MACE-MPA-0 (machine-learned potential) run on AgLiSb2Sr2 (space group P-6m2) finished: bulk modulus K = 38 GPa
DFT (PBEsol) run on AgHg2InSeTe3 (space group Cm) finished: bulk modulus K = 45 GPa
MACE-MPA-0 (machine-learned potential) run on AuMg2Sr (space group Cmcm) finished: bulk modulus K = 29 GPa
EAM (force field) run on Ag5Au2 (space group C2/m) finished: bulk modulus K = 111 GPa
PET-MAD-S 1.6 (machine-learned potential) run on CsRbCu2BrCl3 (space group Cm) finished: bulk modulus K = 24 GPa
DFT (PBEsol) run on Sr2CuCoSi2 (space group P-4m2) finished: bulk modulus K = 28 GPa
optPBE-vdW run on BInTi3 (space group Pm-3m) finished: bulk modulus K = 123 GPa
MACE-MPA-0 (machine-learned potential) run on Ba2C2Te (space group C2/m) (remark: doubtful: it relaxed to a cell whose proportions differ from the given one's by over 8%) finished: bulk modulus K = 37 GPa
PET-MAD-S 1.6 (machine-learned potential) run on Cl6SnZr (space group R-3) finished: bulk modulus K = 18 GPa
HISS run on Cs2PtCl2Br2 (space group Pmm2) finished: bulk modulus K = 10 GPa
PET-OMat-S (machine-learned potential) run on Co2Pd5Pt (space group I4/mmm) finished: bulk modulus K = 160 GPa
DFT (PBEsol) run on As2Mg2Sr (space group I4/mmm) finished: bulk modulus K = 45 GPa
HSEsol run on H4SeY2 (space group R-3m) finished: bulk modulus K = 91 GPa
MACE-MPA-0 (machine-learned potential) run on Ca3Ga3Ge2SbO14 (space group P321) finished: bulk modulus K = 94 GPa
DFT (PBEsol) run on Al3Co6CrV2 (space group Immm) finished: bulk modulus K = 215 GPa
DFT (PBEsol) run on CaGa2Zn (space group Cmcm) finished: bulk modulus K = 58 GPa